{"formula": "orthorhombic silver tellurite", "sg": "Pma2", "xc": "rVV10", "theoretical density [g/cm3]": 6.705, "mean nearest-neighbour distance [Å]": 2.067, "unit-cell edge length a [Å]": 10.65, "cell parameter along the b axis [Å]": 5.108, "lattice parameter c [Å]": 3.564, "avg. 1NN shell distance (Ag site) [Å]": 2.295}
{"formula": "tetragonal Ga₂S₂Te", "sg": "I4₁md", "case": "(001) plane strained biaxially by -3.6%, remaining dimensions unchanged", "xc": "PBEsol", "remark": "doubtful", "E_strain [meV atom⁻¹]": 16.76}
{"formula": "Mg3ZnO4", "sg": "P4/mmm", "xc": "SevenNet-l3i5+D3(BJ) (machine-learned potential)", "structural energy difference relative to the C2/m form [meV atom⁻¹]": 2.18}
{"formula": "NbAs2", "sg": "C2/m", "case": "+4.5% shear strain between [010] and [100]", "xc": "vdW-DF-C09", "average DOS within approximately ±0.2 eV of the Fermi level [states/eV per atom]": 0.093}
{"formula": "cubic PbVO3", "sg": "Pm-3m", "xc": "PBEsol", "formation enthalpy [eV/atom]": -1.99}
{"formula": "ZrWGeSi3", "sg": "Amm2", "xc": "PBE", "volume per atom [Å^3/atom]": 15.5}
{"formula": "hexagonal ordered In₀.₅Ga₀.₅O", "sg": "P6₃/mmc", "xc": "PBE", "volume per atom [Å^3/atom]": 13.3}
{"formula": "cubic ordered W₀.₇₅Mo₀.₂₅", "sg": "Pm3̄m", "xc": "PBEsol", "volume per atom [Å^3/atom]": 15.9}
{"formula": "monoclinic GdGa₃O₆", "sg": "Cm", "case": "(001) plane strained biaxially by +3.6%", "xc": "PBE", "first-shell O bond distance (max.) [Å]": 2.335, "strain along the (001) plane normal [%]": -1.980}
{"formula": "sodium chloride", "case": "same cell size and shape as NaBr", "xc": "LDA", "calculated E_g [eV]": 4.18, "experiment": "unstrained NaCl (rocksalt, Fm-3m): band gap = 8.4 eV (80 K, direct, Γ15(3/2)-Γ1 interband threshold, optical absorption)"}
{"formula": "monoclinic IrNi₃Si₄", "sg": "Pm", "xc": "LDA", "volume per atom [Å^3/atom]": 12.2}
{"formula": "B2 TaRu", "xc": "PBEsol", "formation enthalpy [eV/atom]": -0.25}
{"formula": "TaNbAs2", "sg": "Imm2", "case": "-1% biaxial strain in the (001) plane", "xc": "r2SCAN", "min. optical phonon freq. at Γ (imag. as negative) [cm⁻¹]": 133.8}
{"formula": "monoclinic Ag₄CuInSn₂", "sg": "Pm", "case": "(010) plane strained biaxially by -1%", "xc": "PBE", "average DOS within approximately ±0.2 eV of the Fermi level [states/eV per atom]": 0.316, "average in-plane stress (tensile positive) [GPa]": -0.732}
{"formula": "monoclinic ordered Hf₀.₂₅Ti₀.₇₅Si", "sg": "Pm", "case": "(001) plane strained biaxially by +1.5%", "xc": "PBEsol", "average DOS within approximately ±0.2 eV of the Fermi level [states/eV per atom]": 0.309}
{"formula": "InGa2AlO6", "sg": "Cm", "case": "-1% uniaxial strain along [001]", "xc": "LDA", "remark": "doubtful", "hole effective mass m_h* harmonically averaged over directions [m₀]": 2.986}
{"formula": "TiTaRu2", "sg": "P4/mmm", "xc": "r2SCAN", "volume per atom [Å^3/atom]": 15.1}
{"formula": "chalcopyrite silver gallium telluride", "xc": "PBEsol", "theoretical density [g/cm3]": 6.025, "mean nearest-neighbour distance [Å]": 2.663, "unit-cell edge length a [Å]": 6.270, "lattice parameter c [Å]": 12.14, "mean bond length between the Te site and its 4 nearest neighbours [Å]": 2.687, "experiment": "density = 6.08 g/cm³ (chalcopyrite, 298 K), a = 6.283, c = 11.94 Å (chalcopyrite)"}
{"formula": "Ge4SSe2Te", "sg": "Pm", "xc": "GW (G0W0@PBE)", "calculated lowest direct band-gap energy E_dir [eV]": 0.912}
{"formula": "Pt3TeO6", "sg": "R3", "xc": "PET-OMat-S (machine-learned potential)", "volume per atom [Å^3/atom]": 13.6}
{"formula": "tetragonal ordered Mg₀.₅Zn₀.₅O", "sg": "P4̄m2", "xc": "PBEsol", "volume per atom [Å^3/atom]": 11.8}
{"formula": "hexagonal titanium disulfide", "sg": "P6₃/mmc", "xc": "LDA", "K_0 [GPa]": 58, "experiment": "TiS2 (P-3m1): bulk modulus = 45.9 GPa"}
{"formula": "orthorhombic CaCuOS", "sg": "Pmmm", "xc": "PBEsol", "remark": "doubtful", "average DOS within approximately ±0.2 eV of the Fermi level [states/eV per atom]": 0.238}
{"formula": "tetragonal AuTlTe₂", "sg": "I4̄m2", "case": "(001) plane strained biaxially by -1.5%", "xc": "PBEsol", "remark": "doubtful: the average over energy may be far from the value at the Fermi level itself, and can even change the other way", "average DOS within approximately ±0.2 eV of the Fermi level [states/eV per atom]": 0.478}